According to r2SCAN+rVV10, Rb2NaZrCl6 [Fm-3m] has a magnetization of 0.042 T.

According to r2SCAN+rVV10, C6H5N3O3 [P21/c] has an electron effective mass at 19° from [10−1] of 7.0 m_0, an electron effective mass at 2° from [101] of 16 m_0 and a b-axis electron effective mass of 24 m_0.